Simulation summary

| crystal | space group | functional | lowest optical phonon at the zone centre (negative if imaginary) [cm⁻¹] |
|---|---|---|---|
| Hf1 S2 Se2 Sn1 | P2/m, monoclinic | r2SCAN+rVV10 | 46.78 |